DFT results

Within PBEsol, rock salt-type Al0.75Sc0.25N:Ga (25% of cations) (0 GPa, Al24Sc12Ga12N48 quasirandom supercell, single configuration) is found to have an a of 4.213 angstrom.